Simulation summary

| crystal | symmetry | system | observed | functional | remark | calculated bandgap [eV] |
|---|---|---|---|---|---|---|
| ZnIn2SiN4 | I-42m | - | - | HSE06 | - | 2.18 |
| ordered PbSnSe0.5Te1.25S0.25 | C2/m | - | - | r2SCAN | - | 0.00 |
| BaAg2(11-20) | P6/mmm | slab thickness = 12.0 Å | - | HSE06 | - | 0.00 |
| HfIn2 | - | (010) film, about 14 Å thick | - | SCAN+rVV10 | - | 0.00 |
| Hf3Co2Cu2Au | Ama2 | - | - | optB88-vdW | - | 0.00 |
| CaSc2Pd2 | P4/mbm | (100) surface, 3.9 Å film | - | PBEsol | - | 0.00 |
| CoVO4 | C2/m | - | - | HISS | - | 4.08 |
| Hf6MnP2 | P-62m | - | - | HSE06 | - | 0.00 |
| LiSbS(010) | P2_1/m | slab thickness = 15.2 Å | - | HSE06 | - | 0.00 |
| Co3Cu2Al8(110) | Cmmm | slab thickness = 6.5 Å | - | LDA | - | 0.00 |
| LaAuGaAl2 | - | (100) film, film thickness ca. 9 Å, Miller indices {100} in the underlying tetragonal lattice, In substitution at the outermost Al positions | - | HSE06 | - | 0.00 |
| Al3PAs2 | Imm2 | - | - | PBEsol | - | 1.31 |
| Mg2Cd4Se2S3Te | Cm | - | - | r2SCAN | - | 1.35 |
| MgIn2As2(11-20) | P6_3/mmc | slab thickness = 8.1 Å | - | HSE12s | - | 0.44 |
| Zr2CrZn(110) | P4/mmm | slab thickness = 11.5 Å | - | HSE06 | - | 0.00 |
| Rb2NaMnF6(100) | I4/mmm | slab thickness = 8.8 Å | - | HISS | - | 4.88 |
| Ag5F4Br | I4/m | - | - | HSEsol | - | 1.37 |
| plutonium antimonide(001) | Fm-3m | slab thickness = 6.1 Å | - | HSE06 | - | 0.00 |
| Sc8P2As2Bi3Sb | C2/m | - | - | HSE06 | - | 0.00 |
| Fe5Co4Ge(100) | C2/m | slab thickness = 5.7 Å | - | r2SCAN | - | 0.00 |
| neptunium(III) iodide | Cmcm | - | - | HISS | - | 2.75 |
| Y5Pd4In(101) | P4/mmm | slab thickness = 3.4 Å | - | HSE06 | - | 0.00 |
| ZrSnS2Te2 | Pm | sheet, 1L | - | HSEsol | - | 0.00 |
| Na2ReI6 | P-31m | - | - | M06-SX | not the ground state | 1.22 |
| copper indium disulfide(100) | Pnma | slab thickness = 12.8 Å | bulk CuInS2 (chalcopyrite, I-42d): band gap 1.54 eV | HSE03+SOC | - | 1.63 |
| NbMo2Pt2Si6 | Cm | - | - | HSE12s | - | 0.00 |
| MoWB | P4/mbm | - | - | HSE12s+SOC | - | 0.00 |
| Cu2HgSiS4 | I-42m | (100) surface, 8.1 Å film | - | HSE06 | - | 0.00 |
| Sc4TiIn5(110) | P4/mmm | slab thickness = 4.4 Å | - | HSE06 | - | 0.00 |
| strontium diiodide | R-3m | sheet, thickness of 3 layers | - | LDA | - | 3.47 |
| WPt2 | Immm | - | - | HSE06 | - | 0.00 |
| Sc5Sb4Se(001) | Immm | slab thickness = 10.1 Å | - | HSE06 | - | 0.00 |